According to DFT-LDA, ordered Zr0.5Ti0.5MnCo (Pc) (remark: doubtful: it includes the strain energy of another functional's geometry) has a relative energy E_rel (reference: P-4m2 ordering) of -15.26 meV/atom.
At the MACE-MPA-0 (machine-learned potential) level, Sn2SeTe (Pmn21) (remark: doubtful: it includes the strain energy of another functional's geometry) shows a ΔHf of -0.34 eV per atom.
According to PBEsol+SOC, CrNi6Al (P4/mmm) (on the lattice of CrNi6Sn) (remark: doubtful: a control may not isolate what it is meant to, or may not be quite as described) has a largest local magnetic moment (spin contribution) of 1.632 μ_B.
At the HSE06 hybrid DFT level, K2CdSiSe4 (I-42m) shows a ΔHf of -0.86 eV per atom.
At the AM05 level, MgHgS2 (P3m1) shows a mean atomic volume of 24.2 Å³ per atom.
At the HISS level, Rh2CoPtAl4 (R-3m) shows a calculated bandgap of 0.00 eV.
At the r2SCAN meta-GGA level, Ti4ZnRh (P4/nmm) (at 8 GPa) shows a mean atomic volume of 14.9 Å³ per atom.
According to GGA-PBEsol, Sc3CoPt2 (P4/mmm) (-0.75% (001) biaxial strain) (remark: doubtful) has a spin polarization near EF of 0.70 % and a largest local magnetic moment (spin contribution) of 0.631 μ_B.